First-principles data

lutetium tungsten boride LuW$_{2}$B$_{6}$ (P6/mmm)
functional: DFT (r2SCAN)
density: 12.13 g/cm³
cohesive energy: 6.77 eV/atom
states at Fermi level: 0.42 per eV per atom

Fe2GeS4 (Pmn21)
functional: DFT (r2SCAN)
density: 3.50 g/cm³
energy above competing phases: 28 meV/atom
cohesive energy: 4.05 eV/atom

BaCaFeRuO$_{6}$ (R3)
functional: DFT (r2SCAN)
density: 5.85 g/cm³
energy above competing phases: 49 meV/atom
cohesive energy: 5.38 eV/atom

Cu3SeS5 (P2/m)
functional: r²SCAN+rVV10
density: 4.75 g/cm³
energy above competing phases: 13 meV/atom
cohesive energy: 3.58 eV/atom
states at Fermi level: 0.42 per eV per atom

CoFeSc2O6 (R3)
functional: DFT-PBE
density: 4.73 g/cm³
energy above competing phases: 91 meV/atom
cohesive energy: 5.95 eV/atom

barium magnesium phosphide BaMg$_{5}$P$_{4}$ (P2$_{1}$/m)
functional: r²SCAN+rVV10
density: 2.85 g/cm³
cohesive energy: 3.46 eV/atom

perovskite YVO$_{3}$ (Pnma)
functional: r²SCAN+rVV10
density: 5.60 g/cm³
energy above competing phases: -55 meV/atom
cohesive energy: 6.93 eV/atom

H$_{2}$Si$_{2}$O$_{3}$ (R$\bar{3}$)
functional: r²SCAN+rVV10
density: 2.09 g/cm³
energy above competing phases: 35 meV/atom
cohesive energy: 5.20 eV/atom
experiment: density = 1.88 g/cm³ (293 K)

intermetallic Lu$_{2}$In$_{3}$ (P4/m)
functional: DFT (r2SCAN)
density: 9.44 g/cm³
energy above competing phases: 12 meV/atom
cohesive energy: 3.64 eV/atom
states at Fermi level: 0.57 per eV per atom

CaPtO3 (R-3)
functional: r²SCAN+rVV10
density: 7.46 g/cm³
energy above competing phases: 94 meV/atom
cohesive energy: 5.13 eV/atom

sodium oxide Na$_{2}$O$_{2}$ (P6$_{3}$/mmc)
functional: DFT-PBE
density: 2.50 g/cm³
energy above competing phases: 11 meV/atom
cohesive energy: 3.15 eV/atom
experiment: Na2O2 (hexagonal, P-62m): density = 2.6 g/cm³

NaLiO (C2/m)
functional: DFT (r2SCAN)
density: 2.26 g/cm³
energy above competing phases: 85 meV/atom
cohesive energy: 3.42 eV/atom

AgFeOBr$_{2}$ (Pca2$_{1}$)
functional: r²SCAN+U+rVV10
density: 4.75 g/cm³

Al2Mo3O12 (R-3c)
functional: r²SCAN+U
density: 3.24 g/cm³
energy above competing phases: -24 meV/atom

GeO2 (P-3m1)
functional: r²SCAN+U+rVV10
density: 5.38 g/cm³
experiment: GeO2 (tetragonal, P42/mnm): density = 6.24 g/cm³

lithium vanadium fluoride LiV$_{2}$F$_{6}$ (P312)
functional: r²SCAN+U
density: 3.75 g/cm³
energy above competing phases: 12 meV/atom